Computed values

Ca2Al2SiGeO8F2 in C2 by r2SCAN → electron effective mass m* 0.48 mₑ
InGa₂As₂Sb in Imm2, orthorhombic by MACE-MPA-0 (machine-learned potential) → E_form -0.22 eV per atom
Li₂CdSb, thin film exposing the (110) face, about 7 Å thick, with Mg for the outermost Cd by PBEsol → mean nearest-neighbour distance 2.847 Å, z_max − z_min of the atomic positions 4.813 Å, substituent–host NN distance in the slab 2.934 Å
Pb₃Se₂Te in P3̄m1, trigonal, neutral Pb vacancy defect (next to 6 Se), 24-atom cell, from the pure elements by SCAN → formation energy E_f 2.33 eV
lithium sodium carbonate in P6̄2m, hexagonal, Cl incorporated on the O sublattice (5-fold site), 1 in 18 by TASK → cell spin magnetic moment 1 μB, max. atomic spin moment ms 0.312 μB
Sc₄Nb₆Ge₅As in Amm2, orthorhombic, far pair by SG4 (remark: doubtful: it includes the strain energy of another functional's geometry) → defect–defect interaction energy (negative if attractive) 0.008 eV
AgGa2AsSe2 in I-4m2, (100) surface, 6.0 Å film by r2SCAN → surface energy σ 0.55 J m⁻²
NbWNi₂Ge₂ in Pmn2₁, orthorhombic by LDA → electronic density of states near the Fermi level (within about 0.4 eV) 0.515 states/eV per atom
BaPtZn₃ in Cmc2₁, orthorhombic, (0 1 0) facet, 12.0 Å film by HSE06 → work function Φ 2.80 eV
Ca₂Ru₂O₇ in Imma, orthorhombic, neutral Ru vacancy defect (site 1 of 2), 44-atom cell, from the pure elements by HSE06 (remark: doubtful: it includes the strain energy of another functional's geometry) → formation energy E_f 10.32 eV
Rb₂LiCrI₆, thin film exposing the (101̄0) face, about 14 Å thick (on the ordered crystal's own axes) by r2SCAN → calculated bandgap energy 1.39 eV
Pb2HfSnO6 in R3, Al substituting for Pb (site 1 of 2), 1 in 6 by r2SCAN → substitution energy -1.23 eV
Mo₁₂IrNiAl₂ in Pmm2, orthorhombic, neutral Al vacancy defect (site 1 of 2), 32-atom cell by HISS (remark: doubtful: the average over energy may be far from the value at the Fermi level itself, and can even change the other way) → electronic density of states near the Fermi level (within about 0.4 eV) 0.628 states/eV per atom
Ti₂Rh in Cmcm, orthorhombic, (0 0 1) facet, 8.7 Å film by HSE06 → electronic density of states near the Fermi level (within about 0.2 eV) 0.730 states/eV per atom
HfNb₁₁ in Cmmm, orthorhombic, (0 1 0) facet, 7.0 Å film by r2SCAN → surface energy σ 2.24 J m⁻²
ordered MoSSe₀.₅Te₀.₅ in Pm, monoclinic, 2D sheet, 2 layers by HSE06+D3(BJ) (remark: doubtful) → conduction band minimum below the vacuum level 3.63 eV